## clean Mo(110) vs. methylated amorphous SiO2 as a proxy for SiOCH, with Si-CH3 and OH densities of 2.8 and 1.4 nm⁻², initial uptake of bis(ethylcyclopentadienyl)ruthenium after the inhibitor (dimethylamino)trimethylsilane (100 Pa; a layer with a one-molecule gap in each cell wherever it stays, which leaves SiOCH with none), precursor supplied at 10 Pa
transition-state theory on optB88-vdW//r²SCAN+rVV10 (no better than guessing on published processes) results
remark: r2SCAN+rVV10 missed its lab check on sticking probabilities; first steps on ideal surfaces, not a film's selectivity; one patch of a glass that a learned potential made; the limits are for a further step that takes 1 s or no time; the slab may have a lower form; this approach missed its lab check on selectivity; uptake on Mo(110) may be too high; uptake on SiOCH may be too high
minimum log10 ratio of the uptake rate on Mo(110) to that on SiOCH at 150 °C: 14.4
upper bound of log_10(r_Mo(110)/r_SiOCH), r = uptake rate, at 150 °C: 18.1